Computed values

Rb2SnBr3I3 [Fmm2] by r²SCAN (remark: doubtful) → hole mass (harmonic mean over directions) 0.866 m_e
HgMg₇S₆Se₂ [Cm] by GGA-PBE → hole mass (harmonic mean over directions) 0.720 m_e
HfSi₂O₆ [C222] by LDA (remark: doubtful) → hole mass (harmonic mean over directions) 1.931 m_e
Al₄AsSb₃ [Cm] by GLLB-SC → hole mass (harmonic mean over directions) 0.233 m_e
Mg₃ZnO₄ [P3m1] by GGA-PBE → hole mass (harmonic mean over directions) 1.006 m_e
Cd2HgZnTe4 [P3m1] by r2SCAN+rVV10 → hole mass (harmonic mean over directions) 0.153 m_e
Cs₃Rb₅O₄ [R3m] by RPBE (remark: doubtful) → hole mass (harmonic mean over directions) 5.595 m_e
CdPbSSe [R3m] by PBE+rVV10L → hole mass (harmonic mean over directions) 0.776 m_e
CdMnSe₂ [Cm], (010) in-plane biaxial strain of +1.6% by LAK (remark: doubtful) → hole mass (harmonic mean over directions) 0.642 m_e
CsRbH₂ [P4/mmm] by PBE+SOC → hole mass (harmonic mean over directions) 0.747 m_e
HfZrSiGeO₈ [Cm] by r²SCAN → hole mass (harmonic mean over directions) 4.616 m_e
InGaAl₂O₆ [Cm], +4.5% biaxial strain in (010), no Poisson relaxation by GGA-PBEsol → hole mass (harmonic mean over directions) 4.808 m_e, energy relative to the unstrained cell 47.37 meV/atom, mean in-plane stress, positive in tension 14.50 GPa
SiSe2 [Ibam], -3.6% uniaxial strain along [001] by PBE+D3(BJ) → hole mass (harmonic mean over directions) 1.225 m_e, energy relative to the unstrained cell 9.962 meV/atom, uniaxial stress, positive in tension -3.081 GPa
Sc₂AlN₃ [C2/m], uniaxially strained by -1.5% along [100] by GGA-PBEsol → hole mass (harmonic mean over directions) 0.418 m_e, energy relative to the unstrained cell 3.221 meV/atom, uniaxial stress, positive in tension -6.499 GPa
InB₃N₄ [Imm2] by r2SCAN+D3(BJ) (remark: doubtful: the gap is so narrow that the bands may be inverted) → hole mass (harmonic mean over directions) 0.551 m_e
Ga3Al3As5Sb [Cm] by mBJ → hole mass (harmonic mean over directions) 0.247 m_e
SnHfS4 [P-3m1] by AM05 → hole mass (harmonic mean over directions) 0.719 m_e
SnSi₄C₅ [R3m] by WC → hole mass (harmonic mean over directions) 0.597 m_e
KLaTi₂O₆ [P4/mmm], (001) in-plane biaxial strain of -0.8% by AM05 (remark: doubtful) → hole mass (harmonic mean over directions) 1.181 m_e
LaYSc₂O₆ [Fm3̄m] by GGA-PBEsol → hole mass (harmonic mean over directions) 0.688 m_e
diamond (carbon), at 2 GPa by GGA-PBE → hole mass (harmonic mean over directions) 0.347 m_e [experiment: C (diamond, Fd-3m): hole mass 1.1 m_e (single crystal, effective mass from Hall data, natural p-type, Hall measurements)]
GaAlS₃ [R32] by r²SCAN → hole mass (harmonic mean over directions) 0.627 m_e
BaSr₂Ti₃O₉ [P4/mmm], uniaxially strained by +1.5% along [110] by GGA-PBEsol → hole mass (harmonic mean over directions) 1.167 m_e, energy relative to the unstrained cell 2.274 meV/atom, uniaxial stress, positive in tension 4.238 GPa
InGa₂Al₃P₆ [Pm], (010) in-plane biaxial strain of +1.5% by GGA-PBE → hole mass (harmonic mean over directions) 0.314 m_e